formula, symmetry, theory, total magnetic moment per atom [μB/atom]
AlBe2CuTe4, No. 82, HSE06+D3, 0.00